scalar-relativistic PBE0 gives a neutral Si atom interacting with a neutral P atom in vacuum (lowest electronic state found, relative to the separate atoms) (remark: not checked against measurements) an interatomic potential at 0.9 Å of 83.42 eV, an interatomic potential at 1 Å of 56.50 eV, an interatomic potential at 1.1 Å of 37.87 eV, an interatomic potential at 1.2 Å of 24.31 eV, an interatomic potential at 1.3 Å of 14.44 eV and an interatomic potential at 1.4 Å of 7.495 eV.